{"formula": "Sr2H3B5O11", "sg": "C2", "xc": "r²SCAN", "density of states effective mass for electrons [m0]": 0.57, "effective density of states in the conduction band at 300 K [per cm³]": 1.1e+19, "E_CB2 − E_CB1 [eV]": 1.42, "m_h [m0]": 6.7, "valence band DOS mass [m0]": 8.7, "effective density of states in the valence band at 300 K [per cm³]": 6.4e+20}
{"formula": "K2HgPaI6", "sg": "R3", "xc": "r2SCAN+rVV10", "density of states effective mass for electrons [m0]": 11, "effective density of states in the conduction band at 300 K [per cm³]": 9e+20, "energy difference from the first conduction band to the next with the same spin [eV]": 0.01, "separation between the spin-up and spin-down conduction band minima [eV]": 0.51, "valence band DOS mass [m0]": 18, "effective density of states in the valence band at 300 K [per cm³]": 1.9e+21}
{"formula": "BaLa2In2O7", "sg": "P4_2/mnm", "xc": "r²SCAN", "density of states effective mass for electrons [m0]": 0.44, "effective density of states in the conduction band at 300 K [per cm³]": 7.4e+18, "E_CB2 − E_CB1 [eV]": 0.05, "m_h [m0]": 0.97, "valence band DOS mass [m0]": 2.6, "effective density of states in the valence band at 300 K [per cm³]": 1.1e+20}
{"formula": "Rb2FeP2O6", "sg": "C2/m", "xc": "r2SCAN+U", "density of states effective mass for electrons [m0]": 16, "effective density of states in the conduction band at 300 K [per cm³]": 1.6e+21, "energy difference from the first conduction band to the next with the same spin [eV]": 0.00, "m_h [m0]": 12, "valence band DOS mass [m0]": 16, "effective density of states in the valence band at 300 K [per cm³]": 1.6e+21}
{"formula": "MgTeF6", "sg": "R-3", "xc": "r²SCAN", "density of states effective mass for electrons [m0]": 2.0, "effective density of states in the conduction band at 300 K [per cm³]": 7.1e+19, "E_CB2 − E_CB1 [eV]": 0.52, "m_h [m0]": 6.5, "valence band DOS mass [m0]": 18, "effective density of states in the valence band at 300 K [per cm³]": 1.9e+21}
{"formula": "Sr2ZnAsP", "sg": "P2_1/m", "xc": "r2SCAN+rVV10", "density of states effective mass for electrons [m0]": 1.8, "effective density of states in the conduction band at 300 K [per cm³]": 6.3e+19, "E_CB2 − E_CB1 [eV]": 0.00, "m_h [m0]": 0.27, "valence band DOS mass [m0]": 0.47, "effective density of states in the valence band at 300 K [per cm³]": 8e+18}
{"formula": "NaTmMo2O8", "sg": "I-4", "xc": "r²SCAN", "density of states effective mass for electrons [m0]": 4.0, "effective density of states in the conduction band at 300 K [per cm³]": 2e+20, "E_CB2 − E_CB1 [eV]": 0.43, "m_h [m0]": 3.3, "valence band DOS mass [m0]": 6.9, "effective density of states in the valence band at 300 K [per cm³]": 4.5e+20}
{"formula": "K3NaFeCl6", "sg": "C2/c", "xc": "r2SCAN+U+rVV10", "density of states effective mass for electrons [m0]": 18, "effective density of states in the conduction band at 300 K [per cm³]": 2e+21, "energy difference from the first conduction band to the next with the same spin [eV]": 0.18, "valence band DOS mass [m0]": 21, "effective density of states in the valence band at 300 K [per cm³]": 2.3e+21, "VB1–VB2 splitting in the spin channel of the VBM [eV]": 0.65}